## reaction Ir(EtCp)(chd)* → Ir(cyclo[CH2CHCHCHCHCH])(EtCp)* + H* on Ir(111) precovered with 5.6 NH per nm², 1.61 nm² cell, chd: 1,3-cyclohexadiene
harmonic transition-state theory on rev-vdW-DF2 results
remark: this method missed its lab check on clean surfaces' barriers; counts from the reactant's rearranged layer; the search may have missed a lower arrangement of the layer; any barrier to entering the layer is left out; may be too fast, as any rise to the separated fragments isn't counted
log10 of the reactive sticking coefficient at 300 °C, neglecting site blocking by the layer: -6.9

## Cl transfer to the surface (SiH$_2$Cl$_2$* → SiH$_2$Cl* + Cl*) on the Si-terminated (112) slab of tetragonal WSi$_2$ with a preadsorbed W layer of 18.5 atoms nm⁻², A = 1.24 nm²
harmonic transition-state theory on rev-vdW-DF2 results
remark: this method missed its lab check on clean surfaces' barriers; the layer is metastable; only an estimate, as no saddle converged; further bonds break past the saddle
log10 of the reactive uptake coefficient per gas-surface collision at T = 300 °C: 0.0

## reaction Ru(C2H5)Cp(CO)2* → RuCp(CO)2* + C2H5* on Ru(0001) precovered with 7.5 CO per nm², A = 1.59 nm²
harmonic transition-state theory on RPBE//rev-vdW-DF2 results
remark: may be too fast, as any rise to the separated fragments isn't counted
log10 of the reactive sticking coefficient at 300 °C, neglecting site blocking by the layer: -27.8

## the reaction Rh(C2H4)2(Cp)* → Rh(C2H4)(Cp)* + C2H4* on Rh(111) precovered with 7.6 CO per nm², 1.57 nm² cell
harmonic transition-state theory on r2SCAN+rVV10//rev-vdW-DF2 results
remark: the same calculation in rev-vdW-DF2 missed its lab check on clean surfaces' barriers; any barrier to entering the layer is left out; the slab's lower magnetic state isn't used; may be too fast, as any rise to the separated fragments isn't counted
log10 of the reactive sticking coefficient at 300 °C, neglecting site blocking by the layer: -2.4

## reaction chd* → cyclo[CH$_2$CHCHCHCHCH]* + H* on Mo(110) precovered with 2.9 (CH$_3$)$_3$CN per nm², 1.75 nm² cell, chd: 1,3-cyclohexadiene
harmonic transition-state theory on optB88-vdW//rev-vdW-DF2 results
remark: the same calculation in rev-vdW-DF2 missed its lab check on clean surfaces' barriers; any barrier to entering the layer is left out; may be too fast, as any rise to the separated fragments isn't counted
log10 of the reactive sticking coefficient at 300 °C, neglecting site blocking by the layer: 0.0

## SiHCl$_3$* → SiHCl$_2$* + Cl* on F-precovered, Si-terminated Mo$_3$Si(110) (14.8 F/nm²), A = 1.35 nm²
harmonic transition-state theory on optB88-vdW//rev-vdW-DF2 results
remark: the same calculation in rev-vdW-DF2 missed its lab check on clean surfaces' barriers; the layer has a lower arrangement that the search missed; the barrier may be too high, as the path starts above the reactants' lowest state; the surface itself rearranges; counts from the reactant's rearranged layer; the top may be too high, as its layer is in a higher form than the reactant's; may include a further rebuilding of the surface; a lower path may have been missed
log10 of the reactive sticking coefficient at 300 °C, neglecting site blocking by the layer: -33.5

## fragmentation of adsorbed SiH$_3$Cl into adsorbed SiH$_2$Cl and one hydrogen adatom on the Si-terminated (111) face of C54 TiSi$_2$ precovered with iodine at an areal density of 5.9 atoms/nm², A = 1.36 nm²
harmonic transition-state theory on RPBE//rev-vdW-DF2 results
remark: the layer has a lower arrangement that the search missed; the saddle has no imaginary mode on a rigid slab; the surface itself rearranges; the layer rearranges into a higher form than its reference, and a lower one may exist; any barrier to entering the layer is left out
log10 of the reactive sticking coefficient at 300 °C, neglecting site blocking by the layer: -15.7

## the reaction SiCl4* → SiCl3* + Cl* on Co/Si-terminated CoSi(100) precovered with 1.9 (EtCp) per nm², 1.56 nm² cell
harmonic transition-state theory on RPBE//rev-vdW-DF2 results
remark: any barrier to entering the layer is left out; DFT didn't follow the whole path; may be too fast, as any rise to the separated fragments isn't counted
log10 of the reactive sticking coefficient at 300 °C, neglecting site blocking by the layer: -14.8

## reaction SiH$_3$Cl* → SiH$_3$* + Cl* on Si-terminated CoSi$_2$(111) precovered with 9.9 Cl per nm², A = 1.12 nm²
harmonic transition-state theory on RPBE//rev-vdW-DF2 results
remark: the layer has a lower arrangement that the search missed; the saddle has no imaginary mode on a rigid slab; the layer rearranges into a higher form than its reference, and a lower one may exist; may include a further rebuilding of the surface; DFT didn't follow the whole path
log10 of the reactive sticking coefficient at 300 °C, neglecting site blocking by the layer: -52.4

## elementary step Si$_3$H$_8$* → SiH$_3$SiH$_2$SiH$_2$* + H* on NiSi(111) (Ni/Si termination, Cl precoverage 6.9 nm⁻²), A = 1.16 nm²
harmonic transition-state theory on RPBE//rev-vdW-DF2 results
remark: any barrier to entering the layer is left out
log10 of the reactive sticking coefficient at 300 °C, neglecting site blocking by the layer: -14.3

## SiHCl$_3$* → SiCl$_3$* + H* on the Si-terminated TaSi$_2$(10$\bar{1}$2) surface with 7.9 CH$_3$O/nm² preadsorbed, A = 1.53 nm²
harmonic transition-state theory on rev-vdW-DF2 results
remark: this method missed its lab check on clean surfaces' barriers; the layer has a lower arrangement that the search missed; the surface itself rearranges; counts from the reactant's rearranged layer; the search may have missed a lower arrangement of the layer; may include a further rebuilding of the surface; the barrier may be too low, as DFT didn't follow the whole path; may be too fast, as any rise to the separated fragments isn't counted
log10 of the reactive sticking coefficient at 300 °C, neglecting site blocking by the layer: -3.4

## surface reaction MoO$_2$Cl$_2$* → MoOCl$_2$* + O* on silicon-terminated tetragonal MoSi$_2$(112) precovered with 4.0 N(CH$_3$)$_2$/nm², A = 1.24 nm²
harmonic transition-state theory on RPBE//rev-vdW-DF2 results
remark: the surface itself rearranges; any barrier to entering the layer is left out; may be too fast, as any rise to the separated fragments isn't counted
log10 of the reactive sticking coefficient at 300 °C, neglecting site blocking by the layer: -8.3

## reaction Al(C2H5)3* → Al(C2H5)2* + C2H5* on Al/Ni-terminated NiAl(110) precovered with 3.0 (EtCp) per nm², A = 1.64 nm²
harmonic transition-state theory on optB88-vdW//rev-vdW-DF2 results
remark: the same calculation in rev-vdW-DF2 missed its lab check on clean surfaces' barriers; may be too fast, as any rise to the separated fragments isn't counted
log10 of the reactive sticking coefficient at 300 °C, neglecting site blocking by the layer: -8.6

## the reaction Cu(acac)2* → Cu(CH3C(O)CHC(CH2)O)(acac)* + H* on Al-terminated θ-CuAl2(001) precovered with 16.4 H per nm², 1.83 nm² cell, acac: acetylacetonate
harmonic transition-state theory on optB88-vdW//rev-vdW-DF2 results
remark: the same calculation in rev-vdW-DF2 missed its lab check on clean surfaces' barriers; the barrier may be too high, as the path starts above the reactants' lowest state; the surface itself rearranges; the layer rearranges into a higher form than its reference, and a lower one may exist; may include a further rebuilding of the surface; may be too fast, as any rise to the separated fragments isn't counted
log10 of the reactive sticking coefficient at 300 °C, neglecting site blocking by the layer: 0.0

## SiH$_3$N(CH$_3$)$_2$* → N(CH$_3$)$_2$* + SiH$_3$* on Nb-precovered, Si-terminated NbSi$_2$(10$\bar{1}$2) (16.9 Nb/nm²), A = 1.53 nm²
harmonic transition-state theory on RPBE//rev-vdW-DF2 results
remark: the surface itself rearranges; counts from the reactant's rearranged layer; the layer is metastable; only an estimate, as no saddle converged; may be too fast, as any rise to the separated fragments isn't counted
log10 of the reactive uptake coefficient per gas-surface collision at T = 300 °C: 0.0

## reaction Ru(EtCp)2* → Ru(cyclo[C(CHCH3)CHCHCHCH])(EtCp)* + H* on Al-terminated RuAl(100) precovered with 1.9 CH3CH(CH2)CH3 per nm², A = 1.61 nm²
harmonic transition-state theory on optB88-vdW//rev-vdW-DF2 results
remark: the same calculation in rev-vdW-DF2 missed its lab check on clean surfaces' barriers; any barrier to entering the layer is left out; may be too fast, as any rise to the separated fragments isn't counted
log10 of the reactive sticking coefficient at 300 °C, neglecting site blocking by the layer: -3.7